compound & symmetry & case & theory & remark & result & expt. \\
\hline
Zr$_{3}$O & P6$_{3}$22, hexagonal & Br-for-O substitution (Br$_{\mathrm{O}}$), 1 out of 6 & vdW-DF2 & - & electronic density of states near the Fermi level (within about 0.4 eV) 0.789 states/eV per atom & - \\
Hf$_{2}$Au$_{3}$ (110) & I4/mmm, tetragonal & d$_{slab}$ = 4.9 Å & HISS & doubtful: it includes the strain energy of another functional's geometry & surface energy σ 1.45 J m-2 & - \\
CrPd$_{2}$Au$_{6}$ (010) & C2/m, monoclinic & d$_{slab}$ = 7.9 Å & DFT-r2SCAN & not the ground state & electronic density of states near the Fermi level (within about 0.2 eV) 0.392 states/eV per atom; spin polarisation in the vicinity of the Fermi level 30.21 %; largest on-site spin moment 4.098 Bohr magnetons & - \\
4Hb-tantalum disulfide & P6$_{3}$/mmc, hexagonal & vanadium-for-Ta substitution (site 1 of 2), 1 out of 12 & r²SCAN+D3(BJ) & - & energy of substitution 0.14 eV & - \\
SrCa$_{2}$Zn$_{2}$ & P4/mbm, tetragonal & Cd-for-Ca substitution (Cd$_{\mathrm{Ca}}$), with 25% cadmium & DFT-PBEsol & - & electronic density of states near the Fermi level (within about 0.4 eV) 0.719 states/eV per atom & - \\
ordered LiMg$_{0.5}$Cd$_{0.5}$Bi & P$\bar{4}$m2, tetragonal & neutral Bi monovacancy (V$_{\mathrm{Bi}}$), pure-element reservoirs, 24-atom supercell & PET-MAD-S 1.6 (machine-learned potential) & - & formation energy E$_{f}$ 2.77 eV & - \\
YRhBC & P4/nmm, tetragonal & - & DFT-PBEsol & - & electronic density of states near the Fermi level (within about 0.4 eV) 0.456 states/eV per atom & - \\
MgCd$_{2}$Te$_{3}$ & Cc, monoclinic & Ga-for-Cd substitution (Ga$_{\mathrm{Cd}}$) (site 2 of 2), 1 out of 12 & r²SCAN+rVV10+SOC & doubtful: it includes the strain energy of another functional's geometry & energy of substitution 1.25 eV & - \\
FePt3Ni3 & R3m & (11-20) surface, 5.3 Å film & DFT-r2SCAN & - & WF 4.80 eV & - \\
TaGe$_{2}$ (tantalum digermanide) & P3$_{2}$12, trigonal & Co-for-Ge substitution (Co$_{\mathrm{Ge}}$), 1 out of 18 & DFT-HSE06 & - & energy of substitution 0.17 eV & - \\
InGaZnO4 & R3m & - & M06-SX & - & theoretical largest spacing between adjacent energy levels near the Fermi level 3.355 eV; theoretical energy gap between occupied and unoccupied states 3.355 eV & InGaZnO4 (R-3m): band gap = 3.5 eV (single crystal) \\
RhPd$_{12}$Ag$_{3}$ & P4/mmm, tetragonal & neutral Ag monovacancy (V$_{\mathrm{Ag}}$) (site 1 of 2), 32-atom simulation cell & DFT-r2SCAN & - & mean outward NN displacement Δr around the defect -0.054 Å; largest displacement magnitude among host-lattice atoms 0.085 Å & - \\
Ca$_{3}$LaZn$_{8}$ & P3, trigonal & neutral Zn monovacancy (V$_{\mathrm{Zn}}$) (site 3 of 4), 36-atom simulation cell & DFT-r2SCAN & - & mean outward NN displacement Δr around the defect 0.005 Å; largest displacement magnitude among host-lattice atoms 0.136 Å & - \\
HfS3 & P21/m & Te substituting for Hf, 25% Te & HSE06+D3 & doubtful: the cells may differ in a second way, such as a distortion that only some of them made, so their differences needn't come from the stated change & average distance from the dopant site to its 8 nearest neighbors 2.714 Å & - \\
TiSi3O8 & Pmmm & neutral O vacancy (site 4 of 4), 36-atom cell, from the pure elements & DFT-r2SCAN & - & formation energy E$_{f}$ 5.33 eV & - \\
Cr$_{2}$As & P4/nmm, tetragonal & - & TASK & - & electronic density of states near the Fermi level (within about 0.2 eV) 1.044 states/eV per atom; spin polarisation in the vicinity of the Fermi level 57.95 %; largest on-site spin moment 3.366 Bohr magnetons & ordered moment = 1.2 μB (for Cr, 77 K, Cr II site) \\
LaInAl & P31m & neutral Al interstitial, 27-atom cell, from the pure elements & DFT-r2SCAN & doubtful: a reported test of magnetic order or of stability may not show what is said of it & formation energy E$_{f}$ -0.93 eV & - \\
Ir$_{2}$Rh (001) & I4$_{1}$/amd, tetragonal & d$_{slab}$ = 11.4 Å & DFT-r2SCAN & - & surface energy σ 2.89 J m-2 & - \\
Mo$_{3}$RuGe$_{4}$ & R3, rhombohedral & - & LAK & - & electronic density of states near the Fermi level (within about 0.4 eV) 0.703 states/eV per atom & - \\
Cr$_{2}$Mn$_{3}$Al & P4/mmm, tetragonal & vanadium-for-Cr substitution, 1 out of 8 & DFT-r2SCAN & - & length of lattice vector a 2.816 Å; c lattice constant 8.540 Å; ΔV$_{atom}$/V$_{atom}$ 0.607 % & - \\
TiNbNi$_{2}$Zn$_{2}$ (10$\bar{1}$0) & P$\bar{3}$m1, trigonal & d$_{slab}$ = 14.7 Å & HSE12 & doubtful: it includes the strain energy of another functional's geometry & surface energy σ 2.40 J m-2 & - \\
AgNCO & P21/m & Cr substituting for Ag, 1 in 8 & r²SCAN+rVV10 & - & total spin magnetic moment of the cell 5 Bohr magnetons & - \\
CaHfN$_{2}$ & R$\bar{3}$m, rhombohedral & - & DFT-r2SCAN & - & length of lattice vector a 3.279 Å; c lattice constant 16.75 Å & - \\
TiAu$_{2}$Cu & P4/mmm, tetragonal & - & PET-OMat-S (machine-learned potential) & - & formation enthalpy -0.27 eV per atom & - \\